Computed values

Compound & Space group & Case & Method & Result \\
\hline
intermetallic Ca$_{2}$ZnGa$_{3}$Al$_{4}$ & P-4m2, #115 & Sn incorporated on the Ga sublattice (Sn$_{Ga}$) (4-fold site), 1 in every 12 substituted & r2SCAN meta-GGA & unit cell dimension a 4.278 angstrom; unit-cell parameter c 10.94 angstrom; doped-site bond distance d$_{avg}$, averaged over the 4 nearest neighbours 2.700 angstrom; lattice volume change on a per-atom basis 1.376 % \\
intermetallic Hf$_{2}$PdNi$_{3}$Al$_{2}$ & P3m1, #156 & - & HSE06 hybrid DFT & DOS within ~0.4 eV of E$_{F}$ 0.425 states/eV per atom \\